DFT results

According to PBEsol+SOC, a slab model of the (010) surface of ScZrZn₃ (roughly 13 angstroms thick, using the ordered phase's crystallographic axes, outermost scandium atoms replaced by lutetium) has a DOS near EF (about ±0.2 eV) of 0.731 states/eV per atom.
At the LDA level, NbMo (Pm-3m) shows a DOS near EF (about ±0.2 eV) of 0.575 states/eV per atom and a mean Fermi velocity ⟨vF⟩ of 8.577 10⁵ m/s.
At the HSE06 level, a (11-20) slab of Sc₃HfSn₂C₂ (No. 156) (thickness t = 8.3 Å) shows a DOS near EF (about ±0.2 eV) of 0.260 states/eV per atom.
At the MS-B86bl level, a (11-20) slab of W₂MoCrN₄ (No. 187) (thickness t = 7.0 Å) shows a DOS near EF (about ±0.2 eV) of 0.516 states/eV per atom.
According to r²SCAN, a (110) slab of Nb₂WMo (No. 123) (thickness t = 9.0 Å) has a DOS near EF (about ±0.2 eV) of 0.862 states/eV per atom.
At the optB88-vdW level, Ni₅AsTe₂ (No. 139) shows a DOS near EF (about ±0.2 eV) of 0.727 states/eV per atom.
According to GGA-PBEsol, a (11-20) slab of LaHg₂ (No. 191) (thickness t = 5.0 Å) has a DOS near EF (about ±0.2 eV) of 1.341 states/eV per atom.
At the r²SCAN level, a (11-20) slab of Ti₄InSnC₂ (No. 187) (thickness t = 7.8 Å) shows a DOS near EF (about ±0.2 eV) of 0.616 states/eV per atom.